Simulation summary

amorphous In-Ga-Zn-O (In:Ga:Zn = 4:1:1), O atom (bonded to 4 In; 3.92 Å from the defect) at an O vacancy holding one H (charge -1; as H on metal; the missing O was bonded to 4 In; nearest metals Ga at 1.7 Å, In at 1.7 Å, In at 1.8 Å, In at 3.2 Å and Zn at 3.6 Å) | LAK on r2SCAN geometries (remark: such values missed their lab check; a learned potential made the glass; it may ionize in a larger cell; metals trap two of the electrons, and in HSE06 such forms are almost never as stable as charge +1) | C_Q (e²qQ/h) of ¹⁷O -2.34 MHz
amorphous In-Ga-Zn oxide (In:Ga:Zn = 2:2:1), O atom (bonded to 3 Ga at 1.85 to 2.05 Å), defect-free, quenched sample 3 | r²SCAN (remark: such values missed their lab check; a learned potential made the glass) | C_Q (e²qQ/h) of ¹⁷O 5.45 MHz | electric-field-gradient (EFG) asymmetry η 0.35
a-InGaO (In:Ga = 2:1), O atom (bonded to 2 In and 1 Ga; 2.86 Å from the defect) at interstitial H (charge -1; as H on metal; nearest metals Ga at 1.8 Å, In at 1.8 Å, In at 2.9 Å, Ga at 3.0 Å and Ga at 3.3 Å) | LAK on r2SCAN geometries (remark: such values missed their lab check; a learned potential made the glass; usually not the lowest form at this charge) | C_Q (e²qQ/h) of ¹⁷O 4.39 MHz
amorphous In2O3, O atom (bonded to 4 In; 3.69 Å from the defect) at an O vacancy holding two H (charge +2; as one H on metal and a hydroxyl; the missing O was bonded to 4 In; nearest metals In at 1.9 Å, In at 2.2 Å, In at 2.3 Å, In at 2.5 Å and In at 3.7 Å) | HSE06 on r2SCAN geometries (remark: such values missed their lab check; a learned potential made the glass) | C_Q (e²qQ/h) of ¹⁷O 2.54 MHz
low-density a-InGaZnO4 (ρ = 5.53 g/cm³), O atom (bonded to 1 Ga and 2 Zn at 1.86 to 1.95 Å), pristine, quenched model 5 | r²SCAN (remark: such values missed their lab check; a learned potential made the glass) | C_Q (e²qQ/h) of ¹⁷O 3.48 MHz | electric-field-gradient (EFG) asymmetry η 0.53
amorphous In-Ga-Zn oxide (In:Ga:Zn = 2:1:3), O atom (bonded to 3 In; to 4 In without the defect; 2.39 Å from the defect) at an O vacancy (charge +2; the missing O was bonded to 2 In, 1 Ga and 1 Zn; nearest metals In at 2.4 Å, In at 2.5 Å, Zn at 2.6 Å, Ga at 2.8 Å and Zn at 2.9 Å) | LAK on r2SCAN geometries (remark: such values missed their lab check; a learned potential made the glass) | C_Q (e²qQ/h) of ¹⁷O 4.61 MHz
a-InGaO (In:Ga = 1:1), O atom (bonded to 1 In and 3 Ga; 3.93 Å from the defect) at interstitial H (charge -1; as a hydroxyl; nearest metals Ga at 2.5 Å, In at 2.6 Å, Ga at 2.8 Å, In at 3.2 Å and In at 3.3 Å) | LAK on r2SCAN geometries (remark: such values missed their lab check; a learned potential made the glass; metals trap two of the electrons, and in HSE06 such forms are almost never as stable as charge +1) | C_Q (e²qQ/h) of ¹⁷O -3.18 MHz
amorphous In-Zn oxide (In:Zn = 1:3), O atom (bonded to 2 In and 2 Zn; 3.53 Å from the defect) at an O vacancy (charge 0; the missing O was bonded to 1 In and 3 Zn; nearest metals In at 1.7 Å, Zn at 1.8 Å, Zn at 1.9 Å, Zn at 2.3 Å and Zn at 3.4 Å) | r²SCAN (remark: such values missed their lab check; a learned potential made the glass) | C_Q (e²qQ/h) of ¹⁷O 2.82 MHz | electric-field-gradient (EFG) asymmetry η 0.67
a-InZnO (In:Zn = 2:1), O atom (bonded to 2 In and 2 Zn; 3.74 Å from the defect) at an O vacancy holding one H (charge +1; as H on metal; the missing O was bonded to 3 In and 1 Zn; nearest metals Zn at 2.2 Å, In at 2.2 Å, In at 2.3 Å, In at 2.3 Å and Zn at 3.4 Å) | r²SCAN (remark: such values missed their lab check; a learned potential made the glass) | C_Q (e²qQ/h) of ¹⁷O 2.29 MHz | electric-field-gradient (EFG) asymmetry η 0.39
amorphous In-Ga-Zn oxide (In:Ga:Zn = 5:1:6), O atom (bonded to 2 In and 2 Zn; 3.26 Å from the defect) at an O vacancy holding two H (charge 0; as two H on metals; the missing O was bonded to 2 In and 1 Ga; nearest metals Ga at 1.8 Å, In at 2.1 Å, Zn at 3.0 Å, In at 3.2 Å and Zn at 3.4 Å) | r²SCAN (remark: such values missed their lab check; a learned potential made the glass; includes a lasting rearrangement of the glass) | C_Q (e²qQ/h) of ¹⁷O 4.83 MHz | electric-field-gradient (EFG) asymmetry η 0.36
amorphous In-Ga-Zn-O (In:Ga:Zn = 3:1:1), O atom (bonded to 4 In at 2.16 to 2.29 Å), pristine, quenched model 4 | LAK on r2SCAN geometries (remark: such values missed their lab check; a learned potential made the glass) | C_Q (e²qQ/h) of ¹⁷O 1.78 MHz
amorphous In-Ga-Zn oxide (In:Ga:Zn = 5:1:3), O atom (bonded to 2 In, 1 Ga and 1 Zn; 3.65 Å from the defect) at an O vacancy (charge 0; the missing O was bonded to 2 In, 1 Ga and 1 Zn; nearest metals In at 1.6 Å, In at 2.0 Å, Zn at 2.5 Å, Ga at 2.8 Å and Zn at 3.6 Å) | r²SCAN (remark: such values missed their lab check; a learned potential made the glass) | C_Q (e²qQ/h) of ¹⁷O 3.14 MHz | electric-field-gradient (EFG) asymmetry η 0.25
amorphous In-Ga-Zn-O (In:Ga:Zn = 4:2:3), O atom (bonded to 1 In, 1 Ga and 2 Zn; 3.56 Å from the defect) at an O vacancy holding one H (charge +1; as H on metal; the missing O was bonded to 2 In and 2 Ga; nearest metals Ga at 1.8 Å, Ga at 2.1 Å, In at 2.5 Å, In at 2.5 Å and Zn at 3.2 Å) | HSE06 on r2SCAN geometries (remark: such values missed their lab check; a learned potential made the glass) | C_Q (e²qQ/h) of ¹⁷O -2.43 MHz
a-InGaO (In:Ga = 1:2), O atom (bonded to 2 In and 1 Ga; 2.38 Å from the defect) at interstitial H (charge -1; as H on metal; nearest metals In at 1.8 Å, In at 2.0 Å, Ga at 2.8 Å, In at 3.0 Å and In at 3.6 Å) | HSE06 on r2SCAN geometries (remark: such values missed their lab check; a learned potential made the glass; usually not the lowest form at this charge; includes a lasting rearrangement of the glass) | C_Q (e²qQ/h) of ¹⁷O 6.88 MHz
amorphous In-Ga-Zn oxide (In:Ga:Zn = 1:1:2), O atom (bonded to 2 In, 1 Ga and 1 Zn; to 2 In and 1 Ga without the defect; 3.34 Å from the defect) at an O vacancy (charge 0; the missing O was bonded to 3 In and 1 Zn; nearest metals In at 1.8 Å, Zn at 1.8 Å, In at 2.2 Å, In at 2.9 Å and Zn at 3.7 Å) | LAK on r2SCAN geometries (remark: such values missed their lab check; a learned potential made the glass) | C_Q (e²qQ/h) of ¹⁷O 3.87 MHz
a-GaZnO (Ga:Zn = 1:2), O atom (bonded to 1 Ga and 3 Zn at 1.90 to 2.24 Å), pristine, quenched model 2 | HSE06 on r2SCAN geometries (remark: such values missed their lab check; a learned potential made the glass) | C_Q (e²qQ/h) of ¹⁷O -2.74 MHz
a-GaZnO (Ga:Zn = 1:1), O atom (bonded to 4 Zn at 1.94 to 2.04 Å), pristine, quenched model 1 | HSE06 on r2SCAN geometries (remark: such values missed their lab check; a learned potential made the glass; the sign means little, as η is near 1) | C_Q (e²qQ/h) of ¹⁷O 1.54 MHz
glassy Ga2O3, O atom (bonded to 3 Ga; to 4 Ga without the defect; 3.20 Å from the defect) at interstitial H (charge -1; as a hydroxyl; nearest metals Ga at 2.0 Å, Ga at 2.5 Å, Ga at 2.5 Å, Ga at 3.1 Å and Ga at 3.7 Å) | HSE06 on r2SCAN geometries (remark: such values missed their lab check; a learned potential made the glass; metals trap two of the electrons, and in HSE06 such forms are almost never as stable as charge +1) | C_Q (e²qQ/h) of ¹⁷O 3.79 MHz
a-InGaO (In:Ga = 3:1), O atom (bonded to 2 In and 1 Ga; to 3 In and 1 Ga without the defect; 3.45 Å from the defect) at an O vacancy (charge 0; the missing O was bonded to 3 In and 1 Ga; nearest metals In at 1.9 Å, In at 2.2 Å, In at 2.5 Å, Ga at 3.1 Å and Ga at 3.5 Å) | r²SCAN (remark: such values missed their lab check; a learned potential made the glass; it may ionize in a larger cell; includes a lasting rearrangement of the glass) | C_Q (e²qQ/h) of ¹⁷O 4.40 MHz | electric-field-gradient (EFG) asymmetry η 0.50
amorphous In-Ga-Zn-O (In:Ga:Zn = 1:1:4), O atom (bonded to 2 In and 2 Zn; 3.60 Å from the defect) at an O vacancy (charge +2; the missing O was bonded to 1 In and 3 Zn; nearest metals Zn at 1.9 Å, Zn at 2.1 Å, In at 2.2 Å, Zn at 2.5 Å and Zn at 3.6 Å) | LAK on r2SCAN geometries (remark: such values missed their lab check; a learned potential made the glass; the sign means little, as η is near 1) | C_Q (e²qQ/h) of ¹⁷O -1.78 MHz
a-InZnO (In:Zn = 5:1), O atom (bonded to 4 In at 2.10 to 2.26 Å), pristine, quenched model 2 | HSE06 on r2SCAN geometries (remark: such values missed their lab check; a learned potential made the glass; the sign means little, as η is near 1) | C_Q (e²qQ/h) of ¹⁷O 2.20 MHz
amorphous In-Ga-Zn-O (In:Ga:Zn = 2:3:1), O atom (bonded to 2 In and 2 Ga; 3.77 Å from the defect) at interstitial H (charge -1; as H on metal; nearest metals Zn at 1.6 Å, Ga at 1.9 Å, Zn at 2.3 Å, Ga at 2.8 Å and Ga at 3.0 Å) | LAK on r2SCAN geometries (remark: such values missed their lab check; a learned potential made the glass; usually not the lowest form at this charge) | C_Q (e²qQ/h) of ¹⁷O -2.37 MHz
amorphous In-Ga-Zn-O (In:Ga:Zn = 3:2:1), O atom (bonded to 1 In, 2 Ga and 1 Zn; 2.38 Å from the defect) at an O vacancy holding one H (charge -1; as H on metal; the missing O was bonded to 2 In and 2 Ga; nearest metals Ga at 2.0 Å, In at 2.1 Å, In at 2.2 Å, Ga at 2.2 Å and In at 3.5 Å) | HSE06 on r2SCAN geometries (remark: such values missed their lab check; a learned potential made the glass; metals trap two of the electrons, and in HSE06 such forms are almost never as stable as charge +1; the sign means little, as η is near 1) | C_Q (e²qQ/h) of ¹⁷O -2.42 MHz
amorphous In-Ga-Zn oxide (In:Ga:Zn = 2:1:2), O atom (bonded to 1 In, 1 Ga and 1 Zn at 1.83 to 2.13 Å), defect-free, quenched sample 2 | r2SCAN with semicore states (remark: such values missed their lab check; a learned potential made the glass) | C_Q (e²qQ/h) of ¹⁷O 4.91 MHz
amorphous In-Ga-Zn-O (In:Ga:Zn = 1:3:2), O atom (bonded to 1 In, 2 Ga and 1 Zn; 2.41 Å from the defect) at an O vacancy holding two H (charge 0; as two H on metals; the missing O was bonded to 2 In and 1 Ga; nearest metals In at 1.8 Å, Ga at 1.8 Å, In at 2.3 Å, Ga at 3.1 Å and Ga at 3.2 Å) | r²SCAN (remark: such values missed their lab check; a learned potential made the glass; the sign means little, as η is near 1) | C_Q (e²qQ/h) of ¹⁷O -4.02 MHz | electric-field-gradient (EFG) asymmetry η 0.96
amorphous In-Ga-Zn-O (In:Ga:Zn = 10:1:1), O atom (bonded to 2 In and 2 Zn; 3.27 Å from the defect) at interstitial H (charge -1; as H on metal; nearest metals In at 1.7 Å, In at 2.2 Å, Zn at 2.3 Å, Zn at 3.4 Å and In at 3.5 Å) | r²SCAN (remark: such values missed their lab check; a learned potential made the glass; usually not the lowest form at this charge; includes a lasting rearrangement of the glass) | C_Q (e²qQ/h) of ¹⁷O -1.55 MHz | electric-field-gradient (EFG) asymmetry η 0.19
amorphous In-Ga-Zn-O (In:Ga:Zn = 3:1:2), O atom (bonded to 1 In, 1 Ga and 2 Zn; 2.99 Å from the defect) at an O vacancy (charge 0; the missing O was bonded to 2 In and 2 Zn; nearest metals Zn at 1.7 Å, In at 2.0 Å, Zn at 2.3 Å, In at 2.5 Å and In at 3.2 Å) | r²SCAN (remark: such values missed their lab check; a learned potential made the glass; it may ionize in a larger cell) | C_Q (e²qQ/h) of ¹⁷O -3.08 MHz | electric-field-gradient (EFG) asymmetry η 0.76
amorphous In-Ga-Zn oxide (In:Ga:Zn = 1:2:1), O atom (bonded to 3 Ga; 3.48 Å from the defect) at interstitial H (charge -1; as H on metal; nearest metals Ga at 1.7 Å, Zn at 1.7 Å, Ga at 2.5 Å, Zn at 2.7 Å and Ga at 3.0 Å) | LAK on r2SCAN geometries (remark: such values missed their lab check; a learned potential made the glass; usually not the lowest form at this charge; includes a lasting rearrangement of the glass) | C_Q (e²qQ/h) of ¹⁷O 4.91 MHz
a-InZnO (In:Zn = 1:1), O atom (bonded to 3 In and 1 Zn; 2.96 Å from the defect) at interstitial H (charge -1; as H on metal; nearest metals Zn at 1.6 Å, In at 2.1 Å, In at 2.3 Å, Zn at 2.6 Å and Zn at 3.1 Å) | r²SCAN (remark: such values missed their lab check; a learned potential made the glass; usually not the lowest form at this charge; includes a lasting rearrangement of the glass) | C_Q (e²qQ/h) of ¹⁷O 2.74 MHz | electric-field-gradient (EFG) asymmetry η 0.87
amorphous In-Zn oxide (In:Zn = 1:2), O atom (bonded to 3 In and 1 Zn; 3.22 Å from the defect) at an O vacancy (charge 0; the missing O was bonded to 3 In and 1 Zn; nearest metals In at 1.2 Å, Zn at 2.1 Å, In at 2.3 Å, In at 3.1 Å and In at 3.2 Å) | r²SCAN (remark: such values missed their lab check; a learned potential made the glass; the structure isn't a minimum in HSE06; the sign means little, as η is near 1) | C_Q (e²qQ/h) of ¹⁷O -1.45 MHz | electric-field-gradient (EFG) asymmetry η 0.95
a-InGaO (In:Ga = 1:5), O atom (bonded to 1 In and 3 Ga at 1.88 to 2.13 Å), pristine, quenched model 1 | LAK on r2SCAN geometries (remark: such values missed their lab check; a learned potential made the glass) | C_Q (e²qQ/h) of ¹⁷O -1.32 MHz